{"formula": "hydrogen-covered Si(001) with a (2×1) reconstruction", "case": "neutral Sb atom on Si's site, simulation cell of area 2.36 nm²", "xc": "r2SCAN+rVV10", "remark": "a state is metallic, and so sensitive to the k-mesh", "mean length of the Sb atom's bonds to the host (in the top atomic layer) [Å]": 2.60, "mean length of the Sb atom's bonds to the host (in the third atomic layer (between the dimer rows)) [Å]": 2.59, "mean length of the Sb atom's bonds to the host (in the third atomic layer (under a dimer row)) [Å]": 2.56, "mean length of the Sb atom's bonds to the host (in the fourth atomic layer (between the dimer rows)) [Å]": 2.59, "mean length of the Sb atom's bonds to the host (in the fourth atomic layer (under a dimer row)) [Å]": 2.54, "mean length of the Sb atom's bonds to the host (in the sixth atomic layer) [Å]": 2.56}